DFT results

With PBEsol ΔSCF on r2SCAN+rVV10 geometries, we obtain for a surface Hf atom (bonded to 6 O, and to Cl of the adsorbate; 1.4 Å below the adsorbate-free surface's top heavy atom) beside intact adsorbed SiMeCl3 on amorphous HfO2 with 6.7 OH per nm² (coverage 0.84 per nm²) (remark: its lab check passed, but had no case like this; one small patch, and a learned potential made the glass; at best metastable, as a reacted form is lower; a bond of the surface opens; less sure for a transition metal in a compound) a XPS chemical shift of Hf 4f7/2 from the substrate component of 0.65 eV.